{"formula": "In2MnZnF6", "sg": "Fm-3m", "case": "-1% uniaxial strain along [110]", "xc": "PBEsol", "V/N [A^3/atom]": 14}
{"formula": "CaCoNiSiGe", "sg": "P4mm", "xc": "PBEsol", "calculated bandgap [eV]": 0.0}
{"formula": "TaTiCo2", "sg": "Pmmm", "case": "Pmmm order", "xc": "SOGGA", "density of states within about 0.4 eV of the Fermi energy [states/eV per atom]": 1.218, "near-E_F spin polarization [%]": 1.19, "highest spin magnetic moment among all atomic sites [μB]": 1.137}
{"formula": "Zn8AlGa", "sg": "C2/m", "case": "-1.5% biaxial strain in the (001) plane, other dimensions held", "xc": "PBEsol", "remark": "doubtful", "energy relative to the unstrained structure [meV/atom]": 4.265}
{"formula": "Fe6InSb", "sg": "P4/mmm", "xc": "HSE12s", "net magnetization [Bohr magnetons per atom]": 2.3}
{"formula": "SrCaFePbO6", "sg": "F-43m", "xc": "CHGNet 0.3.0 (machine-learned potential)", "softest optical mode frequency at q = 0 (negative if unstable) [cm-1]": -218.0}
{"formula": "LuTi3N4", "sg": "P6_3/mmc", "xc": "MACE-MPA-0 (machine-learned potential)", "remark": "without LO-TO splitting", "top zone-centre optical mode [cm-1]": 607}
{"formula": "NaLi2AcP2", "sg": "P-3m1", "xc": "PBEsol", "theoretical density [g/cm^3]": 4.564, "mean NN distance [Å]": 2.718, "unit cell dimension a [Å]": 4.368, "c lattice constant [Å]": 7.176, "avg. NN distance at the P site (10 neighbors) [Å]": 2.920}
{"formula": "MnNi8Pt2Pd", "sg": "Amm2", "xc": "HSE06", "remark": "doubtful: it includes the strain energy of another functional's geometry", "ΔH_f [eV per atom]": -0.3}
{"formula": "Pt6AgAu", "sg": "P4/mmm", "case": "-1.5% biaxial strain in the (001) plane", "xc": "r²SCAN-L", "remark": "doubtful", "energy relative to the unstrained structure [meV/atom]": 4.802}
{"formula": "Hg2SiTe4", "sg": "I-42m", "xc": "SG4", "softest optical mode frequency at q = 0 (negative if unstable) [cm-1]": 34.67}
{"formula": "LiTlTiF6", "sg": "P312", "xc": "SevenNet-0 (machine-learned potential)", "elastic tensor component C44 [GPa]": 12.10, "Poisson's ratio (Voigt–Reuss–Hill average)": 0.303, "speed of sound (longitudinal, polycrystalline) [km s⁻¹]": 3.119, "shear sound speed (polycrystalline) [km s⁻¹]": 1.657, "θ_D from elastic constants [K]": 215.0}
{"formula": "Zr2Nb2B3", "sg": "C2/m", "xc": "SG4", "remark": "doubtful: it includes the strain energy of another functional's geometry", "ΔH_f [eV per atom]": -0.4}
{"formula": "AuGaP2Se6", "sg": "P-31c", "xc": "rev-vdW-DF2", "ΔH_f [eV per atom]": -0.1}
{"formula": "Sc6PtTe2", "sg": "P-62m", "xc": "PET-OMAD-S (machine-learned potential)", "elastic tensor component C44 [GPa]": 57.49, "Poisson's ratio (Voigt–Reuss–Hill average)": 0.285, "speed of sound (longitudinal, polycrystalline) [km s⁻¹]": 4.573, "shear sound speed (polycrystalline) [km s⁻¹]": 2.506, "θ_D from elastic constants [K]": 299.4}
{"formula": "Pb4CdSe5", "sg": "I4/mmm", "xc": "PBEsol", "remark": "doubtful: the gap is so narrow that the bands may be inverted", "electron band mass [m0]": 0.20}